DFT results

Si(111) with a full layer of H, one on each top Si atom, etch step F2(g) → F (on a further H) + F (on a further Si), with the surface's Si-H parted, which frees HF (the first reaction of F2 near the Si-Si back bond of (*Si)SiF3; once the site has reacted with 2 HF), 1.15 nm² cell by r2SCAN+rVV10 (remark: this method missed its lab check on barriers; another bond may react more easily; no saddle was found) → E_TS − E_IS 0.00 eV
a-Si3N4 slab terminated by NH2 (4.3 nm⁻²) and NH (4.3 nm⁻²), reaction C3H7Cl2Si* + H2O → C3H8Cl2OSi + H* at a full inhibitor layer of trichloro(propyl)silane (bound by Si(nPr)Cl3 + H* → SiC3H7Cl2* + HCl; 2.6 per nm²), 1.16 nm² cell by r2SCAN+rVV10 (remark: this method missed its lab check on layers' densities and losses; a higher saddle may lie on the way; its edge-sharing tetrahedra may be unusually reactive; one patch of a glass that a learned potential made; the slab has a lower form) → activation energy from the adsorbed state 1.14 eV, ΔE_TS (vs. separated reactants) 0.76 eV
bare GaAs(001)-β2(2×4), reaction AsH3(g) → AsH2* + H* (dissociative adsorption; AsH2 goes to the Ga atom and H to the As atom) at a threefold atom at the trench's edge and the dimer atom that it bears (bare Ga and bare As), 2.55 nm² cell by ωB97M-V//r2SCAN+rVV10 (remark: r2SCAN+rVV10 missed its lab check on barriers) → activation barrier relative to the adsorbed state 1.37 eV, relative energy of the transition state (zero = separated reactants) 0.68 eV, barrier for the reverse reaction 1.72 eV
H-covered Si(001)-2×1, with its top two layers of Ge, reaction H* + H* → H2(g) (recombinative desorption) with one atom from each of two neighbouring top atoms that aren't dimerised (GeH-H and GeH-H), 2.36 nm² cell by r2SCAN+rVV10 (remark: this method missed its lab check on barriers; a lower path may exist) → reaction barrier 2.19 eV, ΔE‡_rev (adsorbed products) 2.27 eV
α-cristobalite SiO2(101) with 4.9 single silanols per nm², reaction O-Hf(C5H5)(OH)2* + H2O → O-Hf(OH)3* + CpH (co-reactant's ligand exchange; following O-H* + HfCp(NMe2)3 → O-Hf(C5H5)(NMe2)2* + HNMe2 and then O-Hf(C5H5)(NMe2)2* + H2O → O-Hf(C5H5)(NMe2)(OH)* + HNMe2 and then O-Hf(C5H5)(NMe2)(OH)* + H2O → O-Hf(C5H5)(OH)2* + HNMe2; the grafted Hf is bonded to one O of the surface), 1.63 nm² cell by RPBE//r2SCAN+rVV10 (remark: r2SCAN+rVV10 missed its lab check on barriers; a higher saddle may lie on the way) → activation barrier relative to the adsorbed state 1.31 eV, relative energy of the transition state (zero = separated reactants) 0.94 eV, ΔE‡_rev (adsorbed products) 0.65 eV
bare AlN(10-10), reaction SiMe3(NMe2) → SiMe3* + NMe2* (dissociative adsorption), 0.93 nm² cell by RPBE//r2SCAN+rVV10 (remark: r2SCAN+rVV10 missed its lab check on barriers) → activation barrier relative to the adsorbed state 0.49 eV, relative energy of the transition state (zero = separated reactants) 0.16 eV, barrier for the reverse reaction 0.82 eV
bare Pt(111) slab, reaction Ru(chd)(CO)3 → C9H7O3Ru* + H* (by C-H scission; Ru(chd)(CO)3 = tricarbonyl(1,3-cyclohexadiene)ruthenium), 1.07 nm² cell by rev-vdW-DF2//r2SCAN+rVV10 (remark: r2SCAN+rVV10 missed its lab check on barriers; its electronic state is in doubt; the adsorbed molecule has a nearly broken bond) → activation energy from the adsorbed state 0.62 eV
Ge(110) surface covered with adsorbed chlorine, reaction H(g) + Cl* → HCl(g) (abstraction by a radical) at a surface Ge atom, 1.36 nm² cell by HSE06-D3(BJ)//r2SCAN+rVV10 with a ωB97M-V cluster correction (remark: r2SCAN+rVV10 missed its lab check on barriers; includes the strain of a crowded layer) → activation barrier relative to the adsorbed state 0.20 eV, relative energy of the transition state (zero = separated reactants) 0.23 eV
hydroxylated monoclinic HfO2(-111) surface with 2.3 terminal and 2.3 bridging OH groups per nm², reaction O-H* + MoO2Cl2 → O-MoO2Cl* + HCl, 1.31 nm² cell by r2SCAN+rVV10 (remark: this method missed its lab check on barriers; a lower path may exist) → activation energy from the adsorbed state 0.40 eV, ΔE_TS (vs. separated reactants) -2.00 eV
bare Co(0001) slab, reaction WCl5 → WCl4* + Cl*, 0.84 nm² cell by r2SCAN+rVV10 (remark: this method missed its lab check on barriers; its electronic state is in doubt) → activation energy from the adsorbed state 0.14 eV
non-crystalline Al2O3, reaction Al-O + CH3OH → Al-OCH3 + H-O of one molecule with one Al-O bond, at one 1.91 Å bond picked as typical, with the attacked Al bonded to 5 O, and the leaving O to 4 Al at angles of 91°, 92° and 156° to the bond by rev-vdW-DF2 on r2SCAN+rVV10 geometries (remark: barely checked against measurements; a learned potential made the glass; other bonds change too; probably about 0.2 eV too low, to judge by coupled cluster on molecules; the search is unsure in glasses with a metal; the attacked bond doesn't fully break) → energy barrier relative to the most stable pre-reaction complex at the bond 1.35 eV
amorphous MoO3 with 4.1 OH per nm² (a model of molybdenum's native oxide), reaction BuSH → SBu* + H* (by S-H scission; BuSH = butanethiol), 1.46 nm² cell by rev-vdW-DF2//r2SCAN+rVV10 (remark: r2SCAN+rVV10 missed its lab check on barriers; from a constrained structure, not a true saddle; one patch of a glass that a learned potential made) → activation energy from the adsorbed state 1.22 eV, ΔE_TS (vs. separated reactants) 0.40 eV
hydroxylated monoclinic ZrO2(-111), with 4.5 bridging OH per nm², carrying the product of O-H* + MoO2Cl2 → O-MoO2Cl* + HCl, reaction MoO2Cl* + H2 → MoHO2* + HCl, 1.33 nm² cell by rev-vdW-DF2//r2SCAN+rVV10 (remark: not checked against measurements; the precursor's own reaction is doubtful) → activation energy from the adsorbed state 1.73 eV, ΔE_TS (vs. separated reactants) 1.58 eV, E(adsorbed products) − E(separated reactants) 1.41 eV, overall energy change of reaction from isolated reactants to isolated products 1.60 eV, energy of desorption of the volatile product 0.19 eV
Ir(111) with 8.8×10¹⁴ O/cm² on its terrace, etch step *IrO + *O → IrO2(g) (the Ir is an adatom, and takes O from the terrace), 1.02 nm² cell by RPBE//r2SCAN+rVV10 (remark: not checked against measurements; a higher saddle may lie on the way) → activation energy E_a 0.20 eV
bare Ru(0001) slab, reaction FC6H4NH2 → C6H5FN* + H* (by N-H scission), 1.01 nm² cell by rev-vdW-DF2//r2SCAN+rVV10 (remark: r2SCAN+rVV10 missed its lab check on barriers) → activation energy from the adsorbed state 0.96 eV, ΔE_TS (vs. separated reactants) -1.93 eV
bare anatase TiO2(101), etch step CCl4(g) → CCl3 (near the surface, with no covalent bond to it) + Cl (on 1 Ti), where the CCl3 is held as a cation (CCl4 breaking its C-Cl bond), 1.16 nm² cell by RPBE//r2SCAN+rVV10 (remark: not checked against measurements; the saddle may be that of another motion) → activation barrier relative to the adsorbed state 1.37 eV, apparent activation barrier relative to the separated reactants 1.74 eV, reverse activation barrier, E_a,rev 0.22 eV, highest overall barrier between any state and a later state on the energy profile 1.74 eV
clean (100) surface of TiN, reaction [C2H6N]* + Ru(PhEt)(Et-chd) → [C2H6N]Ru(PhEt)* + Et-chd (Ru(PhEt)(Et-chd) = (1-ethyl-1,4-cyclohexadiene)(ethylbenzene)ruthenium) at a full inhibitor layer of bis(dimethylamino)dimethylsilane (bound by SiMe2(NMe2)2 → SiC4H12N* + C2H6N*; 1.1 per nm²), 1.78 nm² cell by r2SCAN+rVV10 (remark: not checked against measurements; from a constrained structure, not a true saddle; its electronic state is in doubt) → activation energy from the adsorbed state 3.04 eV
a-Si:H with 10 at.% H (H12Si108 model), reaction Si-Si + NH3 → Si-NH2 + H-Si of one molecule with one Si-Si bond, at one 2.48 Å bond picked for a low transition state, with the attacked Si bonded to 1 H and 3 Si, and the leaving Si to 4 Si at angles of 101°, 118° and 126° to the bond by rev-vdW-DF2 on r2SCAN+rVV10 geometries (remark: barely checked against measurements; a learned potential made the glass; other bonds change too; probably about 0.2 eV too low, to judge by coupled cluster on molecules; the highest of 2 saddles; includes the molecule's move from another atom, where it may react more easily) → energy barrier relative to the most stable pre-reaction complex at the bond 1.46 eV
non-crystalline GeO2, reaction Ge-O + HF → Ge-F + H-O of one molecule with one Ge-O bond, at one 1.76 Å bond picked for a low transition state, with the attacked Ge bonded to 4 O, and the leaving O to 2 Ge at an angle of 110° to the bond by PBE0-D3(BJ) on r2SCAN+rVV10 geometries (remark: barely checked against measurements; a learned potential made the glass; other bonds change too; probably about 0.2 eV too low, to judge by coupled cluster on molecules; the attacked bond doesn't fully break) → energy barrier relative to the most stable pre-reaction complex at the bond 0.69 eV
Re(0001) with 1.0×10¹⁴ F/cm² on its terrace, etch step *ReF2 + *F → ReF3(g) (the Re is an adatom, and takes F from the terrace), 1.05 nm² cell by rev-vdW-DF2//r2SCAN+rVV10 (remark: not checked against measurements) → activation energy E_a 0.54 eV, barrier for the reverse step, starting from the adsorbed products 0.57 eV
W(110) with 3.5×10¹⁴ F/cm² on its terrace, etch step *WF + *F → WF2(g) (the W is an adatom, and takes F from the terrace), 1.13 nm² cell by rev-vdW-DF2//r2SCAN+rVV10 (remark: not checked against measurements) → activation energy E_a 0.62 eV, barrier for the reverse step, starting from the adsorbed products 0.83 eV
otherwise H-covered Si(001)-2×1, reaction Ge2H6(g) → GeH3* + GeH3* (dissociative adsorption; GeH3 goes to the Ga atom and GeH3 to the Si atom) at the two atoms of one dimer (bare Si and bare Ga), 2.36 nm² cell by rev-vdW-DF2//r2SCAN+rVV10 (remark: r2SCAN+rVV10 missed its lab check on barriers) → activation barrier relative to the adsorbed state 0.60 eV, relative energy of the transition state (zero = separated reactants) 0.10 eV, barrier for the reverse reaction 1.18 eV, energetic span δE, max(E_j − E_i) with state j after state i 0.60 eV
Si22C22O33H66 model of organosilicate glass (SiCOH) with a methyl-to-silicon ratio of 1, reaction Si-O + NH3 → Si-NH2 + H-O of one molecule with one Si-O bond, at the bond with the lowest transition state found by r2SCAN+rVV10 (remark: barely checked against measurements; the glass is a bond-switching model; probably about 0.2 eV too low, to judge by coupled cluster on molecules) → energy barrier relative to the most stable pre-reaction complex at the bond 1.20 eV